Computed values

## niobium phosphide [Fdd2, No. 43], sulfur-on-phosphorus substitution (S_P), 5.56% S-doped, under +0.75% (110) epitaxial strain
DFT-PBEsol results
a-axis lattice constant: 4.669 Å
b-axis length: 4.726 Å
unit cell dimension c: 11.39 Å
avg. dopant–NN distance (6 neighbors): 2.525 Å
ΔV_atom/V_atom: -0.142 %

## NiAl, (001) film, about 10 Å thick (on the ordered crystal's own axes)
DFT-PBE results
a-axis lattice constant: 2.737 Å
b-axis length: 3.619 Å
⟨dNN⟩: 2.444 Å
thickness d from the bottommost to the topmost atom: 8.422 Å

## LiYAlSi2 [Imm2, No. 44]
DFT-PBE results
a-axis lattice constant: 4.029 Å
b-axis length: 5.554 Å
unit cell dimension c: 8.560 Å

## BiSb3Te6 [Cm]
r²SCAN+D3(BJ) results
a-axis lattice constant: 7.462 Å
b-axis length: 4.308 Å
unit cell dimension c: 20.84 Å

## CoWP [Pnma, No. 62], zinc-on-cobalt substitution (Zn_Co), site fraction 1/8
DFT-PBE results
a-axis lattice constant: 5.780 Å
b-axis length: 3.769 Å
unit cell dimension c: 6.834 Å
avg. dopant–NN distance (4 neighbors): 2.403 Å
ΔV_atom/V_atom: 1.592 %

## Zr3Ti2Si3 [P63/mcm, No. 193], hafnium-on-titanium substitution (Hf_Ti), 12.5% Hf doping
DFT-r2SCAN results
a-axis lattice constant: 7.812 Å
unit cell dimension c: 5.354 Å
avg. dopant–NN distance (8 neighbors): 2.767 Å
ΔV_atom/V_atom: 0.987 %

## Fe6SnBi [P-6m2, No. 187]
DFT-PBEsol results
a-axis lattice constant: 5.523 Å
unit cell dimension c: 4.249 Å
ρ: 9.804 g/cm3
⟨dNN⟩: 2.513 Å
mean nearest-neighbour (NN) distance of tin for a coordination number of 12: 2.767 Å

## Ag5Pb2O6 [P-31m, No. 162], aluminum-on-lead substitution (Al_Pb), 25% Al doping
DFT-PBE results
a-axis lattice constant: 5.877 Å
unit cell dimension c: 6.439 Å
avg. dopant–NN distance (6 neighbors): 1.993 Å
ΔV_atom/V_atom: -6.766 %